compound	space group	system	theory	remark	result
gallium nitride	-	defect pair of substitutional Ca on the Ga site and substitutional Be on the Ga site, charge -1, spin 1/2, about C1 symmetry, nucleus: Ga with 4 N at 1.94 to 1.96 Å, 4.46 Å from the atom with the most spin	r2SCAN on HSE06 geometries	-	Voronoi atomic spin population ρ 0.012 electrons
top-layer ZrSSe (S-Zr-Se from the bottom) over bottom-layer GaSe, AbbA BcA stacking	-	site order bottom to top, uppercase = anion, coherently strained layers	DFT-LDA	not checked against measurements	perpendicular distance between facing atomic planes of neighbouring layers 2.940 Å; electrostatic potential step Δφ across the slab (vacuum above minus below) -142.0 mV; interlayer shear mode (SM) frequency for rigid layers 15.8 cm^-1; wavenumber of the rigid-layer breathing mode 33.2 cm^-1
monoclinic zirconia	-	interstitial Zr, net magnetization 0 μB (q = +4), 1 μB (q = +3)	r2SCAN meta-GGA	such energies were too low in their lab check	vertical emission energy for recombination of a conduction band electron with the defect in charge state +4 1.18 eV; vertical photoionisation energy for electron release from charge state +3 2.74 eV
sapphire (alumina)	-	defect pair of a H interstitial defect and substitutional Ca on the Al site, charge -1, spin 1/2, about C1 symmetry, nucleus: Al with 6 O at 1.84 to 1.98 Å and 1 H at 1.91 Å, 1.91 Å from the atom with the most spin	PBEsol on HSE06 geometries	this charge is never the stable one	quadrupole coupling constant C_Q(²⁷Al) -3.29 MHz; Voronoi atomic spin population ρ 0.007 electrons
cuprite (cuprous oxide)	-	defect pair of a Cu vacancy defect and substitutional Mg on the Cu site, charge 0, atom: O with 3 Cu at 1.86 Å and 1 Mg at 2.00 Å, 1.6 Å from the defect	PBEsol ΔSCF on r2SCAN geometries	such values missed their lab check	O 1s core-level shift (CLS) referenced to the ideal bulk crystal -0.42 eV
4H-SiC	P63mc	Be on Si's site next to Cl on C's site, 4H polytype, charge 0, spin 1/2, on the hexagonal site of C and the quasi-cubic site of Si, about C1 symmetry, nucleus: C with 4 Si at 1.88 to 1.90 Å, 4.4 Å from the atom with the most spin	HSE06 hybrid DFT	-	smallest-magnitude principal value of the ¹³C hyperfine tensor 23.4 MHz; middle principal component of the carbon-13 HFC tensor (ordered by magnitude) 23.5 MHz; ¹³C hyperfine tensor eigenvalue with the largest absolute value 28.1 MHz; core spin-polarisation contribution to the ¹³C Fermi contact term -1.04 MHz
Ru(cymene)(tmm) adsorbed on Ru(0001) precovered with 1.9 tmm per nm²	-	1.59 nm² cell, cymene: p-cymene, tmm: trimethylenemethane	rev-vdW-DF2	-	net QTAIM charge on the adsorbate -0.05 e; change in surface work function after adsorption -0.20 eV; highest-frequency harmonic mode of the adsorbate 3117 cm^-1
IGZO	-	recoil event initiated on the oxygen sublattice, layered, Ga/Zn-ordered structure, axes b < a < c, bonded to 3 In and 1 Zn, 182-atom cell at 0 K, kicked about 3° off [001], 60° from pointing at a bonded neighbour, on a line that passes 1.7 Å from the Zn atom 4.1 Å ahead, one trajectory after a recoil of 14.3 eV	r2SCAN molecular dynamics	may be off, as a trajectory didn't conserve energy well	PE at 2.57 fs, referenced to the perfect lattice 0.75 eV; PE at 4.29 fs, referenced to the perfect lattice 1.79 eV; PE at 6.03 fs, referenced to the perfect lattice 2.98 eV; PE at 8.78 fs, referenced to the perfect lattice 4.67 eV; PE at 12.82 fs, referenced to the perfect lattice 6.23 eV; PE at 18.65 fs, referenced to the perfect lattice 7.05 eV
a-InGaZnO (In:Ga:Zn = 3:2:1)	-	O atom (neighbours Ga at 1.81 Å (which has 4 O), Ga at 1.85 Å (4 O), Zn at 1.96 Å (4 O)), melt-quench model no. 7, without defects, 1 eV smearing, energy calibration from the experimental ZnO peak position	r2SCAN with a full core hole	such values missed their lab check; a learned potential made the glass	O K-edge absorption onset at a cross section of 0.25 Mb 532.71 eV; O K-edge XAS centroid (528–548 eV) 538.86 eV; position of the 1st of 2 absorption peaks at the O K edge 536.6 eV; energy of the 2nd of 2 maxima in the oxygen K-edge X-ray absorption spectrum 544.5 eV
splitting of chemisorbed CH3CCHCCH2 into adsorbed CH3CCHCCH and a hydrogen adatom on Al-terminated NiAl(100)	-	-	harmonic transition-state theory on RPBE//rev-vdW-DF2	-	lg(k_fwd/s⁻¹) at 200 °C 3.4; lg(k_fwd/s⁻¹) at 300 °C 5.2; lg(k_fwd/s⁻¹) at 400 °C 6.5; log10(k_rev/s⁻¹) at 300 °C, per site at unit coverages 4.6
TaB2	P6/mmm	Au on Ta's site	r2SCAN meta-GGA	not checked against measurements; the ideal crystal is unstable in this method	dissolution energy of Au with elemental bulk Au and Ta as reference states 5.23 eV
α-quartz SiO2(10-10) with 7.6 vicinal silanols per nm²	-	etch step (*O)2SiF2 + H2O(g) → (*O)SiF2(OH) + *OH (H2O breaking the Si-O back bond; once the site has reacted with 1 HF), 1.31 nm² cell	r2SCAN+rVV10	-	Si-O distance at the transition state (a bond that the reaction forms) 1.74 Å; O-H distance at the transition state (a bond that the reaction forms) 1.22 Å; scissile O–H bond length in the transition structure 1.22 Å; scissile Si–O bond length in the transition structure 1.88 Å; lower bound for the imaginary wavenumber at the transition state 1143 cm^-1
an isolated pair of neutral La and Re atoms	-	lowest electronic state found, head-on collision, by centre-of-mass energy	scalar-relativistic MP2	not checked against measurements; lacks spin-orbit coupling, which matters here; far from CCSD(T), as second order isn't enough	minimum approach distance at an energy of 1 eV 1.769 Å; minimum approach distance at an energy of 3 eV 1.723 Å; minimum approach distance at an energy of 10 eV 1.622 Å; minimum approach distance at an energy of 30 eV 1.462 Å
model structure 2 for the SiO2-on-Si(001) system	-	Si atom (bonded to 2 O at 1.60 to 1.62 Å, 1 H at 1.69 Å and 1 Si at 2.26 Å; bonded to the added H; 0.4 Å into the amorphous SiO2 from the interface) at interstitial H (charge +1; 0.3 Å into the Si from the interface) in a stack	HSE06 ΔSCF	atoms' shifts narrowly missed their lab check; one small model of the interface; the frozen core made Si's shifts 12% too large in test molecules	Si 2p CLS vs. the same atom with the defect absent 1.02 eV
unmodified ZrN (100) surface	-	ordered monolayer of the amine C12H27N (R-NH2 → RNH2*, R = dodecyl)	BEEF-vdW on rev-vdW-DF2 geometries	not checked against measurements; a small difference, which magnifies errors	reaction energy ΔE_r per molecule inserted into the monolayer (from 3.18 to 3.82 molecules/nm², negative if downhill) -1.5 eV; reaction energy ΔE_r per molecule inserted into the monolayer (from 3.82 to 4.77 molecules/nm², negative if downhill) -1.8 eV
α-quartz germanium dioxide	#152	defect pair of a H interstitial defect and substitutional N on the O site, most stable geometry for each charge state	r2SCAN meta-GGA	not checked against measurements	trap level E_t − E_v (0/+1) 0.63 eV; pressure coefficient of ε(+1/0) − E_V 21 meV/GPa; pressure coefficient of E_C − ε(+1/0) 21 meV/GPa
MgO	Fm-3m	Ga on Mg's site next to Sc on Mg's site, charge -1, spin 1/2, about C2v symmetry, nucleus: O with 5 Mg at 2.03 to 2.13 Å and 1 Sc at 2.20 Å, 2.2 Å from the atom with the most spin, mean of 2 alike	HSE06 hybrid DFT	-	¹⁷O HFC principal value A_ii (lowest in magnitude) 2.78 MHz; ¹⁷O principal hyperfine coupling constant (middle by magnitude) 3.32 MHz; ¹⁷O principal hyperfine coupling constant (largest in magnitude) -11.1 MHz; A_iso^core(¹⁷O) 2.60 MHz
reaction [Sb(H3SiO4)(OH)2] + H2O ⇌ [Sb(H2SiO4)(OH)2(H2O)]⁻ + H⁺ in aqueous solution	-	ligand, in any protonation state: silicate	r2SCAN-D4/SMD//B3LYP-D4 with 12 explicit outer waters	the same calculation in ωB97M-V/SMD missed its lab check; the method's mean absolute error on like measurements is 2.6 log units	acid dissociation constant (pKa) at 25 °C 7.9
amorphous In-Ga-Zn oxide (In:Ga:Zn = 2:3:1)	-	O atom (neighbours Ga at 1.92 Å (which has 4 O), Ga at 1.97 Å (5 O), Ga at 1.98 Å (4 O), In at 2.43 Å (6 O)), defect-free, quenched sample 6, 1 eV broadening, energy scale calibrated to ZnO's measured peak	LAK with a full core hole on r2SCAN geometries	not checked against measurements; a learned potential made the glass	O K-edge XAS peak cross-section (1st of 2 peaks) 1.43 Mb; O K-edge XANES peak height (absolute cross section, 2nd of 2 peaks) 0.90 Mb
InAs (F-43m) with a substitutional nitrogen concentration of 1.1×10²¹ cm⁻³ (6.25% of the arsenic sublattice)	-	ordered doping with neutral centers, lattice parameters constrained to undoped r2SCAN+rVV10 values, excluding spin-orbit coupling	r2SCAN meta-GGA	not checked against measurements; the doped cell is a semimetal	conduction-band velocity normalised to the undoped value, after correction for supercell folding, at the energy to which one electron per dopant would fill the band 0.99; unfolded conduction-band spectral weight at the Fermi level expected for one electron per dopant 60 %; projection of the conduction band onto N atoms at the Fermi energy for one electron per dopant atom 7.3 %; percentage contribution of the replaced atom to the undoped conduction band, at the level it would fill to if each dopant gave one electron 3.2 %
amorphous In-Zn oxide (In:Zn = 1:1)	-	O atom (bonded to 3 In and 1 Zn; 2.99 Å from the defect) at an O vacancy with one H 4.1 Å away (charge -1; as H on metal; the missing O was bonded to 2 In and 2 Zn; the metals nearest to the vacant site are Zn at 1.6 Å, In at 1.8 Å, In at 2.5 Å, In at 3.1 Å and Zn at 3.3 Å)	HSE06 on r2SCAN geometries	such values missed their lab check; a learned potential made the glass; metals trap two of the electrons, and in HSE06 such forms are almost never as stable as charge +1	¹⁷O C_Q -2.75 MHz
bare, unpassivated NiSi(010) (space group No. 62, Pnma setting, b shortest)	-	Cl atom (bonded to Ta, and to Ni of the surface; Cl-Ta 2.44 Å, Cl-surface Ni 2.31 Å) of intact adsorbed TaCl5, adsorbed at a surface density of 0.89 × 10¹⁴ per cm²	r2SCAN ΔSCF on r2SCAN+rVV10 geometries	not checked against measurements; the thin slab distorts; the surface is metastable, as it has a lower form; at best metastable, as a reacted form is lower	ΔE_B(Cl 2p3/2) + Φ(adsorbate-free surface), relative to the average over 5 Cl bonded to Ta in gaseous TaCl5 -2.46 eV; initial-state part of the Cl 2p3/2 shift (relative to Cl bonded to Ta in gaseous TaCl5, a mean over 5 such atoms, after adding the adsorbate-free surface's work function) -0.22 eV; final-state (screening) part of the Cl 2p3/2 shift (relative to Cl bonded to Ta in gaseous TaCl5, a mean over 5 such atoms, after adding the adsorbate-free surface's work function) -2.24 eV
HfO2/GaAs(110) with Ga_As near the interface	-	5.2 Å from interface 1 toward the GaAs bulk, top (110) GaAs/HfO2 boundary, bonds to 4 Ga	HSE06 hybrid DFT	one site in one model; this method missed its lab check	A_iso(69Ga) of the atom with the highest spin population, q = -1 -35.5 MHz
H-covered Si(111)	-	reaction Si(SiH3)4(g) + H* → Si(SiH3)3* + SiH4(g) (exchange with a surface group; the two bonds swap partners) at a surface Si atom, 1.15 nm² cell	RPBE//r2SCAN+rVV10	not checked against measurements	binding energy before reaction (negative if bound) 0.28 eV; reaction energy ΔE, separated reactants → separated products 0.40 eV; product-complex energy relative to the separated reactants (products adsorbed, not yet desorbed) 0.68 eV; E_des of the gaseous product -0.28 eV
N_O point defect near the interface of SiO2 on Si3N4	-	a-SiO2 side, 1.4 Å from interface 2, site with 2 Si nearest neighbors	HISS	one site in one model; the same calculation in HSE06 missed its lab check	Fermi level above the amorphous Si3N4 VBM at which charge states +1 and 0 have equal formation energy 0.50 eV; Fermi level above the amorphous Si3N4 VBM at which charge states 0 and -1 have equal formation energy 1.77 eV
hydroxylated m-HfO2(-111) (2.3 terminal OH nm⁻², 2.3 bridging OH nm⁻²)	-	reaction O-Ta(NMe2)4* + H2O → O-Ta(NMe2)3(OH)* + HNMe2 (co-reactant's ligand exchange; following O-H* + Ta(NMe2)5 → O-Ta(NMe2)4* + HNMe2; the grafted Ta is bonded to one O and one OH of the surface), periodic surface cell, 1.31 nm²	r2SCAN+rVV10	-	difference in zero-point energy between the transition state and the adsorbed state -0.05 eV; zero-point vibrational contribution to the energy of the activated complex, relative to the separated reactants 0.07 eV; zero-point vibrational contribution to ΔE_ads in the pre-reaction state 0.11 eV; ΔZPE of reaction (separated reactants → separated products) 0.07 eV
Y on Ta's site in amorphous TaB2	-	mean over sites	PBEsol on r2SCAN geometries	not checked against measurements; a learned potential made the glass; sites were chosen for an easy hop of the host's atom	vacancy binding energy, E_b, with a neighbouring Ta vacancy (positive if attractive) 0.29 eV; E_m (hop into adjacent Ta vacancy) 1.33 eV; ΔE_a vs Ta self-diffusion, vacancy hop (barrier difference − binding) -0.93 eV
Σ7 (0001) twist grain boundary in hcp Hf	-	-	DFT (PBEsol)	the same calculation in r2SCAN missed its lab check	grain boundary energy 0.420 J/m^2
GaAs (F-43m) with a substitutional scandium concentration of 1.4×10²¹ cm⁻³ (6.25% of the gallium sublattice)	-	without spin-orbit coupling, periodic arrangement of neutral dopant atoms, undoped bulk r2SCAN cell dimensions	r2SCAN meta-GGA	not checked against measurements	change in VBM energy due to doping, with the host atom cores as reference -0.147 eV; remaining spectral weight at the top of the valence band 92 %; Sc character at the top of the valence band 7.8 %; CBM shift upon doping, with host-core alignment 0.150 eV; spectral weight retained by the conduction band edge 87 %; percentage contribution of scandium to the conduction band minimum (CBM) 0.4 %
amorphous indium-gallium oxide (1:1 In:Ga)	-	O atom (bonded to 1 In and 3 Ga; 3.93 Å from the defect) at interstitial H (charge +1; as a hydroxyl; nearest metals Ga at 2.5 Å, In at 2.6 Å, Ga at 2.6 Å, Ga at 2.7 Å and In at 2.8 Å)	r2SCAN meta-GGA	such values missed their lab check; a learned potential made the glass; includes a lasting rearrangement of the glass	¹⁷O C_Q 2.94 MHz; EFG asymmetry parameter η 0.49
Sb on Ru's site in amorphous Ru50Zr50	-	mean over sites	PBEsol on r2SCAN geometries	not checked against measurements; a learned potential made the glass; some hops differ from the host atom's; sites were chosen for an easy hop of the host's atom	vacancy binding energy, E_b, with a neighbouring Ru vacancy (positive if attractive) 0.13 eV
aluminum nitride	-	substitutional Zr on the Al site, defects with charge -1 and 2 unpaired electrons, no phonon scattering by free carriers, mean over crystal directions	HSE06 (partly with r2SCAN force constants) + T-matrix and Boltzmann transport	the same calculation in r2SCAN missed its lab check on dopants that give free carriers; the defect's scattering is probably a little low; leaves out scattering by the defect's spin or reorientation; from a small supercell, whose images affect the defect strongly	defect concentration for a 10% reduction in lattice thermal conductivity at 300 K 2.1e+18 per cm³; defect concentration for a 50% reduction in lattice thermal conductivity at 300 K 3.7e+19 per cm³